{"formula": "HfZrO4", "sg": "Pc", "case": "Cr on Hf's site, polar orthorhombic phase, Hf and Zr in alternate (001) planes, charge 0, spin 1, about C1 symmetry, nucleus: Zr with 7 O at 2.04 to 2.33 Å, 3.34 Å from the atom with the most spin", "xc": "r2SCAN on HSE06 geometries", "remark": "hardly checked against measurements for such a metal; the isotropic part is numerically unsure by about 3 MHz; the isotropic part lacks core polarization; in a test radical the isotropic part was over 25% off the all-electron value", "⁹¹Zr Fermi contact term A_iso [MHz]": -4.33}
{"formula": "monoclinic zirconia", "case": "La dopant on a Zr site paired with the O vacancy, charge -2, spin 1/2, on the O site with 3 Zr at a mean 2.09 Å, about C1 symmetry, nucleus: Zr with 6 O at 2.16 to 2.46 Å, with the most spin", "xc": "DD-PBE0 on HSE06 geometries", "remark": "hardly checked against measurements for such a metal; much of the isotropic part may be the PAW potential's error; the isotropic part is numerically unsure by about 3 MHz; the orbital term is left out, and may be large; the isotropic part lacks core polarization", "⁹¹Zr Fermi contact term A_iso [MHz]": -24.6}
{"formula": "wurtzite AlN", "sg": "P63mc", "case": "Hf on Al's site next to Zr on Al's site, charge +1, spin 1/2, about C1 symmetry, nucleus: Zr with 4 N at 2.04 to 2.10 Å, part of the defect and with the most spin", "xc": "DD-PBE0 on HSE06 geometries", "remark": "hardly checked against measurements for such a metal; much of the isotropic part may be the PAW potential's error; the isotropic part is numerically unsure by about 3 MHz; the orbital term is left out, and may be large; the isotropic part lacks core polarization", "⁹¹Zr Fermi contact term A_iso [MHz]": -10.7}
{"formula": "sapphire (alumina)", "case": "N dopant on an O site paired with a Zr dopant on an Al site, charge +1, spin 1/2, about C1 symmetry, nucleus: Zr with 5 O at 1.97 to 2.17 Å and 1 N at 2.18 Å, part of the defect, 2.18 Å from the atom with the most spin", "xc": "DD-PBE0 on HSE06 geometries", "remark": "the isotropic part is numerically unsure by about 3 MHz; the isotropic part lacks core polarization", "⁹¹Zr Fermi contact term A_iso [MHz]": -42.9}